ωB97M-V/SMD//B3LYP-D4 predicts that the aqueous cleavage of the B-N bond of B(OH)2-NHB(NH2)2 (a cluster model of boron nitride) by H3PO4 (3 further explicit waters, etchant at 1 mol/L, associative path) (remark: this method missed its lab check) has a ΔG(separated reactants → reactant complex) at 25 °C of 4.2 kJ/mol, a G(TS1) − G(separated reactants) for B–O formation at 25 °C of 37.0 kJ/mol, a free-energy difference at 25 °C (first intermediate, an adduct, minus separated reactants) of 23.9 kJ/mol, a ΔG‡(TS2, H transfer) measured from the separated reactants at 25 °C of 33.7 kJ/mol, a relative free energy at 25 °C of the adduct formed as the second intermediate, with the sum of the isolated reactants set to zero of -0.2 kJ/mol and a ΔG(TS3, B–N cleavage) vs. separated reactants at 25 °C of 20.2 kJ/mol.
ωB97M-V/C-PCM//B3LYP-D4 predicts that the aqueous Ge(OH)F2-OGe(OH)3 + HF reaction (Ge–O cleavage, GeO2 cluster model) (3 further explicit waters, etchant at 1 mol/L, associative path) (remark: this method missed its lab check) has a ΔG(separated reactants → reactant complex) at 25 °C of 32.9 kJ/mol, a free-energy difference at 25 °C (first intermediate, an adduct, minus separated reactants) of -8.7 kJ/mol, a Gibbs energy at 25 °C of the second transition state, where the germanium–oxygen bond forms, referenced to infinitely separated reactants of 16.4 kJ/mol, a relative free energy at 25 °C of the adduct formed as the second intermediate, with the sum of the isolated reactants set to zero of -15.8 kJ/mol, a Gibbs free energy of the third intermediate (adduct) relative to the separated reactants at 25 °C of -7.4 kJ/mol and a ΔG(INT4) vs. separated reactants (adduct, 25 °C) of 7.8 kJ/mol.
PBE0-D3(BJ)/SMD//B3LYP-D4 predicts that the aqueous cleavage of the Si-C bond of Si(OH)3-CH2SiH3 (a cluster model of SiC or SiCO) by HF (3 further explicit waters, etchant at 1 mol/L, dissociative path) (remark: this method missed its lab check) has a ΔG(separated reactants → reactant complex) at 25 °C of 11.7 kJ/mol, a relative Gibbs free energy of transition state 1 (H transfer, 25 °C, separated reactants = 0) of 148.8 kJ/mol, a ΔG(IM1) vs. separated reactants (bond intact, 25 °C) of 148.7 kJ/mol, a Gibbs free energy of the second intermediate (bond cleaved, nothing in its place) relative to the separated reactants at 25 °C of 110.8 kJ/mol and a ΔG(separated reactants → product complex) at 25 °C of -74.6 kJ/mol.
PBE0-D3(BJ)/SMD//B3LYP-D4 gives the aqueous Hf(OH)3-OHf(OH)3 + HCl reaction (Hf–O cleavage, HfO2 cluster model) (3 further explicit waters, etchant at 1 mol/L, its parts already together, a path on which the metal first binds the new group) (remark: this method missed its lab check; includes the metal's uptake of water; the metal may hold too few waters; forms with a further bridge, which can be much lower, were left out) a ΔG(separated reactants → reactant complex) at 25 °C of -91.4 kJ/mol, a G(TS1) − G(separated reactants) for Hf–Cl formation at 25 °C of -71.6 kJ/mol, a relative free energy of the pre-cleavage intermediate carrying a new non-aqua ligand on the metal (25 °C, sum of isolated reactants set to zero) of -111.8 kJ/mol, a relative free energy of TS2 at 25 °C (Hf-O cleavage, separated reactants taken as zero) of -61.8 kJ/mol and a ΔG(separated reactants → product complex) at 25 °C of -73.9 kJ/mol.
ωB97M-V/C-PCM//B3LYP-D4 predicts that the breaking of the Ge-Si bond in a cluster model of SiGe, Ge(SiH3)(OH)2-SiH3, on reaction with HF2⁻ in the aqueous phase (4 further explicit waters, etchant at 1 mol/L, direct path with no adduct) (remark: this method missed its lab check) has a ΔG(separated reactants → reactant complex) at 25 °C of 9.6 kJ/mol, a Gibbs free energy of the first transition state (Ge-F bond formation and Ge-Si bond cleavage) relative to the separated reactants at 25 °C of 124.0 kJ/mol, a Gibbs free energy of the intermediate (bond cleaved, new group on the central atom) relative to the separated reactants at 25 °C of 118.2 kJ/mol, a ΔG(TS2, 2 H transfers) vs. separated reactants at 25 °C of 133.1 kJ/mol and a ΔG(separated reactants → product complex) at 25 °C of -30.1 kJ/mol.
ωB97M-V/SMD//B3LYP-D4 gives hydrolytic cleavage of the gallium–arsenic bond of the GaAs model compound Ga(OH)2(H2O)-AsH2 by H2O in an aqueous medium (6 further explicit waters, in pure water, hydrolysis) (remark: this method missed its lab check; includes the metal's uptake of water; the metal may hold too few waters) a ΔG(separated reactants → reactant complex) at 25 °C of -6.3 kJ/mol, a relative Gibbs free energy of transition state 1 (H transfer, 25 °C, separated reactants = 0) of 72.3 kJ/mol, a free energy of the intermediate with respect to the isolated reactants at 25 °C (bond unbroken, no new group on the metal center except water) of 13.1 kJ/mol and a ΔG(separated reactants → product complex) at 25 °C of -5.0 kJ/mol.
LC-ωPBE-D3(BJ)/SMD//B3LYP-D4 gives the breaking of the Mo-O bond in a cluster model of MoO3, MoO2(OH)-OMoO2OH, on reaction with H2PO4⁻ in the aqueous phase (3 further explicit waters, etchant at 1 mol/L, a path on which the metal first binds the new group) (remark: this method missed its lab check; includes the metal's uptake of water; the metal may hold too few waters; forms with a further bridge, which can be much lower, were left out) a ΔG(separated reactants → reactant complex) at 25 °C of -34.5 kJ/mol, a Gibbs free energy of the first transition state (Mo-O bond formation and H transfer) relative to the separated reactants at 25 °C of -32.7 kJ/mol, a relative free energy of the pre-cleavage intermediate carrying a new non-aqua ligand on the metal (25 °C, sum of isolated reactants set to zero) of -46.3 kJ/mol and a ΔG(separated reactants → product complex) at 25 °C of -29.9 kJ/mol.
LC-ωPBE-D3(BJ)/SMD//B3LYP-D4 predicts that the aqueous cleavage of the Si-Si bond of SiH2(OH)-SiF3 (a cluster model of silicon) by water (3 further explicit waters, in pure water, associative path) (remark: this method missed its lab check) has a ΔG(separated reactants → reactant complex) at 25 °C of 15.4 kJ/mol, a free-energy difference at 25 °C (first intermediate, an adduct, minus separated reactants) of 32.7 kJ/mol, a relative free energy at 25 °C of the adduct formed as the second intermediate, with the sum of the isolated reactants set to zero of 55.9 kJ/mol, a Gibbs free energy of intermediate 3 (bond cleaved, new group on the central atom) relative to the separated reactants at 25 °C of 53.2 kJ/mol and a ΔG(separated reactants → product complex) at 25 °C of -83.3 kJ/mol.